1. Mn₅Co₄Ni (P4/mmm): GGA-PBEsol atomic volume 11.3 A^3/atom
2. Na8Li3InPb4 (P-6m2): PET-MAD-S 1.6 (machine-learned potential) isotropic shear modulus μ (Hill approximation) 6.68 GPa, Young's modulus (Voigt–Reuss–Hill average) 17.88 GPa, elastic modulus C11 27.75 GPa, elastic modulus C12 21.00 GPa, elastic modulus C13 9.19 GPa, elastic modulus C33 33.15 GPa
3. CrPt₂B₃ (Amm2), cell parameters taken from CrNi₂B₃: GGA-PBEsol DOS near EF (about ±0.4 eV) 0.450 states/eV per atom
4. rock-salt europium sulphide, uniaxial strain ∥ [111]: +1.6%, transverse dimensions constant: GGA-PBEsol net spin moment 3.48 μB/atom [experiment: unstrained EuS (NaCl type, Fm-3m): saturation moment per atom = 3.44 μB (0 K)]